r²SCAN+rVV10 gives the reaction O-H* + Hf(NMe2)4 → O-Hf(NMe2)3* + HNMe2 (Hf(NMe2)4 = tetrakis(dimethylamido)hafnium) at a full inhibitor layer of butylphosphonic acid (bound by BuPO3H2 + OH* → PC4H10O3* + H2O; 3.4 per nm²), less one molecule per cell, on amorphous SiO2 with 4.1 OH per nm² (1.45 nm² cell) (remark: an unconfirmed saddle; one patch of a glass that a learned potential made; the slab has a lower form) a Bader net atomic charge of the reacting O at the saddle point of -1.60 e, a Bader net atomic charge of the reacting H at the saddle point of 0.44 e, a Bader net atomic charge of the reacting Hf at the saddle point of 2.52 e and a Bader net atomic charge of the reacting N at the saddle point of -1.17 e.